{"formula": "MoIr2Al", "sg": "P4/mmm", "case": "(110) slab, 4.0 Å film", "xc": "PET-OMAD-S (machine-learned potential)", "surface energy γ [J/m²]": 2.83}
{"formula": "RuPt3", "case": "slab cut parallel to the (110) plane, about 10 Å thick ({100} on the underlying cubic axes), with Au for the outermost Pt", "xc": "r2SCAN", "magnetic moment [Bohr magnetons per atom]": 0.37}